First-principles data

DFT-HSE06 predicts that Pb₂STe (space group #160) (ordered R3m structure with 38% unlike-atom pairs) has an energy relative to the R3̄m ordering with 25% unlike pairs of -0.243 meV/atom.